Simulation summary

DFT (LDA) run on Ti₄InC₂P [P6̄m2], Sc atom occupying a Ti lattice site (site 2 of 2), 1 in 16 finished: N(E) within ~0.4 eV of EF = 0.524 states/eV per atom
DFT-PBEsol run on MnAl₂ [Fddd], Si atom occupying an Al lattice site, 25% Si finished: N(E) within ~0.4 eV of EF = 0.536 states/eV per atom, spin polarization around the Fermi energy = -53.84 %, net μ_spin per cell = 1 μB, highest spin magnetic moment among all atomic sites = 0.645 μB